When YSc₃Ru₆Ni₂ (#160) is calculated with r2SCAN meta-GGA, the average volume per atom is 15.9 Å^3/atom.

When the (110) face of Sc₅Co₄Ga (#123) (thickness t = 8.8 Å) is calculated with DFT-LDA, the net magnetic moment μ is 0.00 μB/atom.

When Se substituting for Te (next to 4 Cd) in BeCd4Te5 (I-4) (1 in 20) is calculated with vdW-DF-cx (remark: doubtful: it includes the strain energy of another functional's geometry), the substitution energy E_sub is -0.38 eV.

When the (112̄0) face of Pt₃Ag (#166) (thickness t = 6.9 Å) is calculated with v2-sregTM, the vacuum work function is 4.68 eV.

We ran HSE06 hybrid DFT on the (010) face of BaAu₂GeTe₄ (#23) (thickness t = 7.9 Å) and found that its theoretical energy gap is 1.94 eV.

When the (111) face of SmTl₃ (#221) (thickness t = 5.5 Å) is calculated with r2SCAN+SOC, the density of electronic states g(E) within roughly 0.2 eV on either side of the Fermi level is 1.998 states/eV per atom, the largest on-site spin moment is 5.454 Bohr magnetons and the maximum magnitude of the site-projected orbital moment is 0.620 Bohr magnetons.

We ran LMBJ on In2Al2GaP4As (Imm2) (remark: doubtful) and found that its electron band mass is 0.44 m_0.

When a (110)-oriented film of ZrNi₂Ga (thickness ≈ 8 Å, Ge substituted for the outermost Ga) is calculated with AM05, the vacuum work function is 3.37 eV.

When the (110) face of Hf₂NiAg₃ (#99) (thickness t = 9.7 Å) is calculated with DFT-LDA (remark: doubtful: it includes the strain energy of another functional's geometry), the specific surface energy is 1.70 J m⁻².

We ran r2SCAN meta-GGA on a (001)-oriented film of Mo₂Pd₃ (approx. thickness: 10 Å, orientation: {100} (parent cubic basis), substitution: Ag for outermost Pd) and found that its density of electronic states g(E) within roughly 0.2 eV on either side of the Fermi level is 0.965 states/eV per atom.

We ran optB88-vdW on the Se(O) defect in antiperovskite Rb₃AuO (on 1 of 7 sublattice sites) (remark: doubtful: it includes the strain energy of another functional's geometry) and found that its substitution energy E_sub is 1.12 eV.

We ran r2SCAN meta-GGA on the In(Pd) defect (next to 4 Cu, 7 Pd and 3 Ti) in TiPd₇Cu₄ (#164) (doped with 14.3% indium) and found that its density of electronic states g(E) within roughly 0.4 eV on either side of the Fermi level is 0.496 states/eV per atom.

We ran DFT (PBEsol) on the (010) face of Zr₃MoRu₂Si₃ (#38) (thickness t = 11.8 Å) and found that its specific surface energy is 2.75 J m⁻².

When the (101̄0) face of La₃IrNi₂Sn₃ (#189) (thickness t = 19.2 Å) is calculated with r2SCAN meta-GGA, the vacuum work function is 2.63 eV.

We ran PBEsol+DMFT on the O(N) defect in LaRh₂B₂N (#139) (on 1 of 5 sublattice sites) and found that its largest local d moment surviving at long times in the paramagnet is 0.032 Bohr magnetons and its instantaneous d-shell moment (maximum over sites) is 1.228 Bohr magnetons.

We ran PET-OMat-S (machine-learned potential) on AuCu2Ag4In2 (Cm) and found that its shear sound speed (polycrystalline) is 1.220 km/s and its Debye temperature from elastic wave velocities is 158.8 K.

We ran r2SCAN meta-GGA on TaNiSi (#189) and found that its density of electronic states g(E) within roughly 0.4 eV on either side of the Fermi level is 0.634 states/eV per atom.

When Ca₃Pt₂Au (#65) is calculated with r2SCAN meta-GGA, the enthalpy of formation is -0.91 eV per atom.

When the (110) face of TiTa₂Mo₃ (#123) (thickness t = 9.0 Å) is calculated with v2-sregTM, the density of electronic states g(E) within roughly 0.2 eV on either side of the Fermi level is 1.032 states/eV per atom.

When Zn2Pt19Ag15 (P1) (close pair) is calculated with HSE06 hybrid DFT, the density of electronic states g(E) within roughly 0.4 eV on either side of the Fermi level is 0.503 states/eV per atom.

When a (101)-oriented film of Sc₅Pd₄Al (thickness ≈ 10 Å, indexed as {510} in the underlying cubic cell) is calculated with DFT (PBEsol), the density of electronic states g(E) within roughly 0.2 eV on either side of the Fermi level is 0.810 states/eV per atom.

When AuBe5-type UPt₅ is calculated with HSE06 hybrid DFT, the theoretical energy gap is 0.00 eV. As measured, it has a band gap of 0 eV (AuBe5 type, C15b, a metal, no gap).

When the Si(Pd) defect (site 1 of 2) in D022 NbPd₃ (doped with 16.7% silicon) is calculated with DFT (PBEsol), the density of electronic states g(E) within roughly 0.4 eV on either side of the Fermi level is 0.633 states/eV per atom.

We ran r2SCAN meta-GGA on the (100) face of Ba₄As₂O (#107) (thickness t = 5.1 Å) and found that its mean nearest-neighbour distance is 2.818 angstrom, its slab thickness between the outermost nuclei is 4.620 angstrom and its shortest interatomic distance d_min is 2.529 angstrom.